DFT results

tetragonal In3AuAs2Te2 (space group P-4m2, no. 115), +2.25% shear strain between [110] and [001] by PET-OMat-S (machine-learned potential) → lowest zone-center optical phonon frequency (negative if imaginary) 23.70 cm⁻¹
magnesium aluminum oxide spinel (space group Fd-3m, no. 227), +2% uniaxial strain along [110], other dimensions held by DFT-PBEsol → total energy per atom referenced to zero strain 4.037 meV/atom, stress along the uniaxial loading direction (positive for tension) 6.692 GPa